DFT results

Formula	System	Functional	Remark	Result
reaction tmm* → CH2C(CH)CH2* + H* on Si-terminated tetragonal MoSi2(112)	tmm: trimethylenemethane	harmonic transition-state theory on RPBE//rev-vdW-DF2	-	log₁₀ of the forward rate constant k_f (s⁻¹) at 200 °C -1.0; log₁₀ of the forward rate constant k_f (s⁻¹) at 300 °C 1.4; log₁₀ of the forward rate constant k_f (s⁻¹) at 400 °C 3.1; log10 k_b (s⁻¹ per site, unit coverages) at 300 °C 3.9
loss of one H atom from adsorbed CH3CH(CH3)O to the Cu(111) surface, leaving CH3C(CH3)O* and H*	-	harmonic transition-state theory on optB88-vdW//rev-vdW-DF2	the same calculation in rev-vdW-DF2 missed its lab check on barriers	log₁₀ of the forward rate constant k_f (s⁻¹) at 200 °C 2.7; log₁₀ of the forward rate constant k_f (s⁻¹) at 300 °C 4.6; log₁₀ of the forward rate constant k_f (s⁻¹) at 400 °C 6.0; log10 k_b (s⁻¹ per site, unit coverages) at 300 °C 7.0
RhH* → Rh* + H* dissociation on Si-terminated RhSi(011) (MnP type, axes b < a < c)	-	harmonic transition-state theory on RPBE//rev-vdW-DF2	-	log₁₀ of the forward rate constant k_f (s⁻¹) at 200 °C 7.2; log₁₀ of the forward rate constant k_f (s⁻¹) at 300 °C 8.3; log₁₀ of the forward rate constant k_f (s⁻¹) at 400 °C 9.0; log10 k_b (s⁻¹ per site, unit coverages) at 300 °C 9.2
reaction Co(iPr-amd)2* → Co(CH3CH(CH3)NC(CH3)NC(CH3)CH3)(iPr-amd)* + H* on Co/Si-terminated CoSi(100)	iPr-amd: N,N'-diisopropylacetamidinate	harmonic transition-state theory on optB88-vdW//rev-vdW-DF2	the same calculation in rev-vdW-DF2 missed its lab check on barriers; close to its periodic image, so may depend on the cell's size	log₁₀ of the forward rate constant k_f (s⁻¹) at 200 °C 5.5; log₁₀ of the forward rate constant k_f (s⁻¹) at 300 °C 6.8; log₁₀ of the forward rate constant k_f (s⁻¹) at 400 °C 7.7
loss of a C atom from COH* to the Mo(321) surface, leaving OH* + C*	-	harmonic transition-state theory on RPBE//rev-vdW-DF2	-	log₁₀ of the forward rate constant k_f (s⁻¹) at 200 °C 10.5; log₁₀ of the forward rate constant k_f (s⁻¹) at 300 °C 11.0; log₁₀ of the forward rate constant k_f (s⁻¹) at 400 °C 11.3; log10 k_b (s⁻¹ per site, unit coverages) at 300 °C -5.1
reaction Ti(CH3CH(CH3)O)2(NH3)* → Ti(CH3CH(CH3)OH)(CH3CH(CH3)O)(NH2)* on N/Ti-terminated TiN(100)	-	harmonic transition-state theory on r2SCAN+rVV10//rev-vdW-DF2	the same calculation in rev-vdW-DF2 missed its lab check on barriers	log₁₀ of the forward rate constant k_f (s⁻¹) at 200 °C 2.2; log₁₀ of the forward rate constant k_f (s⁻¹) at 300 °C 4.0; log₁₀ of the forward rate constant k_f (s⁻¹) at 400 °C 5.2; log₁₀ of the backward rate constant k_b (s⁻¹) at 300 °C 11.4
reaction Al(CH3)2(Cp)* → Al(CH3)2* + (Cp)* on Al-terminated γ-TiAl(110)	-	harmonic transition-state theory on RPBE//rev-vdW-DF2	only an estimate, as no saddle converged; further bonds break past the saddle; the reactant is unbound in this method, so this means little	log₁₀ of the forward rate constant k_f (s⁻¹) at 200 °C 8.8; log₁₀ of the forward rate constant k_f (s⁻¹) at 300 °C 9.5; log₁₀ of the forward rate constant k_f (s⁻¹) at 400 °C 10.0
the reaction RuH2(PF3)4* → RuH2(PF3)3* + PF3* on Al-terminated RuAl(100)	-	harmonic transition-state theory on optB88-vdW//rev-vdW-DF2	the same calculation in rev-vdW-DF2 missed its lab check on barriers; only an estimate, as no saddle converged	log₁₀ of the forward rate constant k_f (s⁻¹) at 200 °C 13.0; log₁₀ of the forward rate constant k_f (s⁻¹) at 300 °C 13.1; log₁₀ of the forward rate constant k_f (s⁻¹) at 400 °C 13.1; log10 γ at 300 °C, γ = reaction probability per gas-surface collision 0.0